* rhombohedral Mg₂NiCu₃ (space group R3̄m, rhombohedral), (011̄2) slab, terminated by 2 Cu, with Mg beneath and, on the other side, Mg-terminated, with NiCu beneath: r²SCAN mean surface excess energy per unit area 1.55 J m⁻², mean tensile surface stress τ (in-plane average) 1.1 N/m
* orthorhombic NbNiB₂ (space group Pnma, orthorhombic), (100) slab, terminated by half a plane of Ni, with Nb beneath: r²SCAN outward relaxation of surface Ni atoms relative to the slab center -0.06 Å
* Au(SeO3)Cl (space group P-1), interstitial Au: r2SCAN+rVV10 with HSE06 band edges (remark: further charges may be stable) E(+2/+1) - E_VBM 0.17 eV, E_CBM - E(+2/+1) 2.58 eV
* hexagonal TbMn₆Sn₆ (space group P6/mmm, hexagonal), (0001) slab, terminated by half a plane of Sn, with Sn beneath: r²SCAN surface energy γ 0.9 J m⁻²
* orthorhombic Mn₃Pd₅ (space group Cmmm, orthorhombic), isolated Sr impurity: r²SCAN (remark: it replaces Mn) solution energy referenced to the solute chemical potential at saturation 1.73 eV, change in volume on solute incorporation 15.5 Å³ per solute atom
* RbSn2Br5 (space group I4/mcm), (101) surface, ending in half a plane of Br over Br and Sn: r2SCAN+rVV10 outward relaxation of surface Br atoms relative to the slab center 0.06 Å
* monoclinic Pt₄AlSi₃ (space group Pm, monoclinic), (001) slab, Al-terminated, with Pt beneath: r²SCAN electron work function 4.0 eV
* InGa2AlO6 (space group C2/c), (100) surface, ending in Ga over O, from the bulk band edges: r²SCAN electron affinity (EA) 5.0 eV